r²SCAN predicts that PdAu6Zn [I4/mmm] has an interband ε_2 at 3 eV of 8.5 and an interband ε_2 at 5 eV of 5.2.
r²SCAN gives Ti5PtSb3 [P63/mcm, #193] a calculated bandgap of 0.00 eV.